{"formula": "tetragonal ReV2H", "sg": "I-4m2, tetragonal", "case": "(105)-oriented surface", "xc": "r²SCAN", "γ_surf [J/m^2]": 2.87}
{"formula": "hexagonal Ti4GeB2N2", "sg": "P-6m2, hexagonal", "case": "(10-14)-oriented surface", "xc": "r²SCAN", "γ_surf [J/m^2]": 2.17}
{"formula": "trigonal InCd2CsTe4", "sg": "P3_121, trigonal", "case": "(0001)-oriented surface", "xc": "r²SCAN", "remark": "perhaps lowered by a distortion", "γ_surf [J/m^2]": 0.22}
{"formula": "trigonal PdCuTe2", "sg": "P-3m1, trigonal", "case": "(01-12)-oriented surface", "xc": "GGA-PBEsol", "γ_surf [J/m^2]": 0.51}
{"formula": "HfIrAs", "sg": "Pnma", "case": "(112) surface", "xc": "r2SCAN+rVV10", "γ_surf [J/m^2]": 1.59}
{"formula": "orthorhombic MnZnS2", "sg": "Pmc2_1, orthorhombic", "case": "(110)-oriented surface", "xc": "r²SCAN", "γ_surf [J/m^2]": 0.53}
{"formula": "delafossite ScCuO2", "sg": "R-3m, rhombohedral", "case": "(01-12)-oriented surface", "xc": "r²SCAN", "γ_surf [J/m^2]": 0.86}
{"formula": "rhombohedral In2O3", "case": "(01-12)-oriented surface", "xc": "r²SCAN", "γ_surf [J/m^2]": 1.32}
{"formula": "orthorhombic ordered Hf1.5Zr0.5NbAl", "sg": "Pmmm, orthorhombic", "case": "(100)-oriented surface", "xc": "r²SCAN", "γ_surf [J/m^2]": 1.93}
{"formula": "tetragonal NiCoTaB2", "sg": "I-4m2, tetragonal", "case": "(110)-oriented surface, spin polarization neglected", "xc": "r²SCAN", "γ_surf [J/m^2]": 3.22}
{"formula": "BaOs2Si2", "sg": "Fddd", "case": "(110) surface", "xc": "r²SCAN", "γ_surf [J/m^2]": 1.47}
{"formula": "tetragonal Nb2Ta13", "sg": "P4_2/mnm, tetragonal", "case": "(211)-oriented surface", "xc": "r²SCAN", "γ_surf [J/m^2]": 2.84}
{"formula": "rhombohedral Cd4KP3", "sg": "R-3m, rhombohedral", "case": "(10-14)-oriented surface", "xc": "r2SCAN+rVV10", "γ_surf [J/m^2]": 0.52}
{"formula": "orthorhombic Ti2CaO5", "sg": "Cmcm, orthorhombic", "case": "(001)-oriented surface", "xc": "r²SCAN", "γ_surf [J/m^2]": 0.92}
{"formula": "rhombohedral CsIO3", "sg": "R3m, rhombohedral", "case": "(21-31)-oriented surface", "xc": "r2SCAN+rVV10", "γ_surf [J/m^2]": 0.42}
{"formula": "Na2AgSb2", "sg": "C2/m", "case": "(10-1) surface", "xc": "r2SCAN+rVV10", "γ_surf [J/m^2]": 0.45}
{"formula": "triclinic BF13SOC2", "sg": "P1, triclinic", "case": "(1-10)-oriented surface", "xc": "r2SCAN+D4", "γ_surf [J/m^2]": 0.06}
{"formula": "orthorhombic HfGaAgS4", "sg": "Imma, orthorhombic", "case": "(211)-oriented surface", "xc": "r2SCAN+rVV10", "remark": "perhaps lowered by a distortion", "γ_surf [J/m^2]": 0.43}
{"formula": "tetragonal GaCo4Mn2Sc", "sg": "P4/mmm, tetragonal", "case": "(112)-oriented surface", "xc": "r²SCAN", "γ_surf [J/m^2]": 1.87}
{"formula": "rhombohedral ScTlO3", "sg": "R3c, rhombohedral", "case": "(11-20)-oriented surface", "xc": "r²SCAN", "γ_surf [J/m^2]": 1.12}
{"formula": "orthorhombic MgB2C2", "sg": "Pbcn, orthorhombic", "case": "(100)-oriented surface", "xc": "r²SCAN", "γ_surf [J/m^2]": 1.52}
{"formula": "orthorhombic BeZnTe2", "sg": "Pna2_1, orthorhombic", "case": "(210)-oriented surface", "xc": "r2SCAN+rVV10", "γ_surf [J/m^2]": 0.46}
{"formula": "Ba4O3", "sg": "R-3m", "case": "(01-18) surface", "xc": "r2SCAN+rVV10", "γ_surf [J/m^2]": 0.43}
{"formula": "chalcopyrite AlCuTe2", "case": "(112)-oriented surface", "xc": "r2SCAN+rVV10", "remark": "may be polar", "γ_surf [J/m^2]": 0.62}
{"formula": "trigonal Zn3CuLuCaAs4", "sg": "P3m1, trigonal", "case": "(0001)-oriented surface", "xc": "r²SCAN", "γ_surf [J/m^2]": 0.51}
{"formula": "tetragonal ordered Hg0.5Zn0.5As2", "sg": "P4_1, tetragonal", "case": "(001)-oriented surface", "xc": "r2SCAN+rVV10", "γ_surf [J/m^2]": 0.48}
{"formula": "monoclinic ordered Ti2NbGa0.5Al0.5H", "sg": "C2, monoclinic", "case": "(22-1)-oriented surface", "xc": "r²SCAN", "γ_surf [J/m^2]": 1.87}
{"formula": "rhombohedral Hf2YCaN4", "sg": "R-3m, rhombohedral", "case": "(0001)-oriented surface", "xc": "r²SCAN", "γ_surf [J/m^2]": 1.78}
{"formula": "monoclinic Ca2Sr3Ge2N6", "sg": "C2/m, monoclinic", "case": "(132)-oriented surface", "xc": "r²SCAN", "γ_surf [J/m^2]": 0.98}
{"formula": "hexagonal BeZrB", "sg": "P6_3/mmc, hexagonal", "case": "(10-12)-oriented surface", "xc": "r²SCAN", "γ_surf [J/m^2]": 2.45}
{"formula": "orthorhombic InBa4O", "sg": "Cmcm, orthorhombic", "case": "(001)-oriented surface", "xc": "r2SCAN+rVV10", "remark": "perhaps lowered by a distortion", "γ_surf [J/m^2]": 0.48}
{"formula": "rhombohedral BiYTe3", "sg": "R-3m, rhombohedral", "case": "(0001)-oriented surface", "xc": "r2SCAN+rVV10", "γ_surf [J/m^2]": 0.14}